Task: estimate the ωB97X-D3(BJ) result for gaseous TaMe3⁺ (doublet, cation of: trimethyltantalum).
Answer: Ta(center)–C(ligand) distance 2.069 Å and C-Ta-C bond angle 113 degrees